{"formula": "Ba₂PtSi", "sg": "Amm2, orthorhombic", "case": "Rb-for-Ba substitution (next to 6 Ba, 3 Pt and 4 Si), 1 out of 16", "xc": "r2SCAN", "substitution energy E_sub [eV]": 0.96}
{"formula": "delta-Pd₂Al₃", "sg": "P-3m1, trigonal", "case": "Rh-for-Al substitution (6-fold site), 1 out of 27", "xc": "r²SCAN+SOC", "remark": "doubtful: it includes the strain energy of another functional's geometry", "substitution energy E_sub [eV]": 2.36}
{"formula": "titanium aluminium carbide 312 (Ti₃AlC₂)", "sg": "P6₃/mmc, hexagonal", "case": "Pb-for-Ti substitution (6-fold site), 1 out of 24", "xc": "PBEsol", "substitution energy E_sub [eV]": 8.67}
{"formula": "TaRhCo₄", "sg": "F-43m, cubic", "case": "Hf-for-Ta substitution, 1 out of 4", "xc": "PBEsol", "substitution energy E_sub [eV]": -0.49}
{"formula": "Mo2SnS6", "sg": "P3m1", "case": "V substituting for Mo (site 1 of 2), 1 in 8", "xc": "vdW-DF2", "substitution energy E_sub [eV]": -0.16}
{"formula": "Hg₃Zn₅S₄Te₄", "sg": "Pm, monoclinic", "case": "Cl-for-Te substitution (site 4 of 4), 1 out of 8", "xc": "SOGGA", "substitution energy E_sub [eV]": 0.10}
{"formula": "ordered Ge₀.₂₅Si₀.₇₅", "sg": "Pm, monoclinic", "case": "As-for-Ge substitution (next to 4 Si), 1 out of 8", "xc": "PET-MAD-S 1.6 (machine-learned potential)", "substitution energy E_sub [eV]": 0.07}
{"formula": "orthorhombic cobalt diselenide", "case": "Al-for-Co substitution, 1 out of 8", "xc": "HSE06", "remark": "doubtful: the cell isn't fully relaxed", "substitution energy E_sub [eV]": -0.94}
{"formula": "A15 niobium stannide", "case": "In-for-Sn substitution, 1 out of 8", "xc": "PET-OMAD-S (machine-learned potential)", "substitution energy E_sub [eV]": 0.85}
{"formula": "AgSn₂As₃", "sg": "Cc, monoclinic", "case": "In-for-Sn substitution (site 2 of 2), 1 out of 12", "xc": "HSE06", "substitution energy E_sub [eV]": -0.04}
{"formula": "GeSiC", "sg": "P1", "case": "As substituting for Ge (site 3 of 4), 1 in 8", "xc": "r²SCAN+SOC", "remark": "doubtful: it includes the strain energy of another functional's geometry", "substitution energy E_sub [eV]": 0.53}
{"formula": "gamma-TiAl", "sg": "P4/mmm", "case": "Ru substituting for Ti, 1 in 16", "xc": "r2SCAN", "substitution energy E_sub [eV]": 0.08}
{"formula": "HgZn7SeTe7", "sg": "Pm", "case": "Sb substituting for Te (site 3 of 7), 1 in 14", "xc": "LDA", "remark": "doubtful: it includes the strain energy of another functional's geometry", "substitution energy E_sub [eV]": 1.11}
{"formula": "MgHf₂Pd₉", "sg": "P4/mmm, tetragonal", "case": "Li-for-Pd substitution (site 2 of 4), 1 out of 18", "xc": "PBEsol", "substitution energy E_sub [eV]": 0.56}
{"formula": "stannite Cu₂ZnSiTe₄", "case": "Mo-for-Si substitution, 1 out of 5", "xc": "PET-OMat-S+D3(BJ) (machine-learned potential)", "substitution energy E_sub [eV]": 1.58}
{"formula": "Cs₂AgNbSe₄", "sg": "C2/c, monoclinic", "case": "Sb-for-Se substitution, 1 out of 16", "xc": "PBEsol", "substitution energy E_sub [eV]": 2.36}
{"formula": "NbPt₂", "sg": "Immm, orthorhombic", "case": "Sb-for-Nb substitution, 1 out of 9", "xc": "r²SCAN+SOC", "remark": "doubtful: it includes the strain energy of another functional's geometry", "substitution energy E_sub [eV]": 2.43}
{"formula": "AgH₃NBr", "sg": "P2₁/m, monoclinic", "case": "Pb-for-Ag substitution, 1 out of 8", "xc": "r2SCAN", "substitution energy E_sub [eV]": 0.46}
{"formula": "Sb₂SSeTe", "case": "Ge-for-Sb substitution (site 4 of 6) in a sheet, 1 out of 18", "xc": "HSE06", "remark": "doubtful: the cells may differ in a second way, such as a distortion that only some of them made, so their differences needn't come from the stated change", "substitution energy E_sub [eV]": 0.15}
{"formula": "Sc₈Ru₂Al", "sg": "Cm, monoclinic", "case": "Zr-for-Sc substitution (5-fold site), 1 out of 24", "xc": "PBEsol", "substitution energy E_sub [eV]": 0.43}
{"formula": "CaAu₂Al", "sg": "P6₃/mmc, hexagonal", "case": "Hf-for-Ca substitution, 1 out of 8", "xc": "SCAN", "remark": "doubtful: it includes the strain energy of another functional's geometry", "substitution energy E_sub [eV]": 0.77}
{"formula": "CrPt₆Ga", "sg": "P4/mmm, tetragonal", "case": "Pb-for-Ga substitution, 1 out of 4", "xc": "PET-OMat-S (machine-learned potential)", "substitution energy E_sub [eV]": 1.63}
{"formula": "chalcopyrite CdSnAs2", "sg": "I-42d", "case": "Mo substituting for Cd, 1 in 8", "xc": "HSE06", "substitution energy E_sub [eV]": 2.44}
{"formula": "calcium pyrotantalate (Ca₂Ta₂O₇)", "sg": "Fd-3m, cubic", "case": "Bi-for-Ta substitution, 1 out of 8", "xc": "PET-OMat-S (machine-learned potential)", "substitution energy E_sub [eV]": 7.63}